Calculated properties

TiO2-II, point defect Ag_Ti, 1 in 8; DFT-LDA (remark: doubtful: the moment doesn't fit the electron count, so bands are partly filled on this k-mesh); net magnetic moment of the simulation cell (spin only): 0.768 μ_B; max. atomic spin moment m_s: 0.215 μ_B